- H₂PO₄⁻-mediated Si–O bond scission in the SiO₂ model cluster Si(OSiH₃)(OH)₂-OH in water, associative pathway, 3 additional explicit waters, etchant concentration 1 mol/L: ωB97M-V/SMD//B3LYP-D4 (remark: this method missed its lab check) electronic energy of the product complex relative to the separated reactants -64.4 kJ/mol